{"compound": "pyrochlore LHO", "method": "HSE06", "calculated min. direct gap [eV]": 6.040}
{"compound": "aluminium trichloride (AlCl₃)", "space_group": "No. 12", "system": "uniaxial strain ∥ [010]: -1%", "method": "PBE0", "calculated min. direct gap [eV]": 7.438}
{"compound": "bridgmanite (magnesium metasilicate)", "space_group": "No. 62", "method": "HSE06@PBE", "calculated min. direct gap [eV]": 8.354, "measured": "MgSiO3 (enstatite, Pbca): band gap 8.8 eV (300 K, normal-incidence specular reflectance)"}
{"compound": "Ga₂ScN₃", "space_group": "No. 186", "method": "GW (G0W0 from PBE)", "calculated min. direct gap [eV]": 3.042}